Calculated properties

[PBEsol] cubic Rh (Fm-3m, cubic), kink on the close-packed B-type step (triangular microfacet) on the (111) surface, unreconstructed, from the vicinal (13 15 7) surface with kinks 9.3 Å apart and terraces 7.7 Å wide (remark: the same calculation in r2SCAN+rVV10 missed its lab check): kink energy = 288 meV, estimated mean kink–kink distance for noninteracting thermal kinks at T = 25 °C = 9700 nm, estimated mean kink–kink distance for noninteracting thermal kinks at T = 200 °C = 150 nm, estimated mean kink–kink distance for noninteracting thermal kinks at T = 400 °C = 19 nm